TaMoN(001) (P4/nmm) on a SrS(100) (Fm-3m) substrate
functional: r²SCAN+rVV10
d$_{min}$ (film–substrate): 2.87 angstrom
interface dipole (ID): 0.928 eV